low-density amorphous InGaZnO4 (5.53 g/cm³), O atom (bonded to 2 Ga and 1 Zn at 1.83 to 1.97 Å), quenched, defect-free, sample ID 4 / DFT (r2SCAN) (remark: such values missed their lab check; a learned potential made the glass) / quadrupole coupling C_Q of ¹⁷O -5.03 MHz / field-gradient asymmetry η 0.88